Task: estimate the r²SCAN result for Nb₈Ti₈InSb₇O₄₈ (11̄0) (P1, #1).
Answer: E_surf 0.82 J m⁻²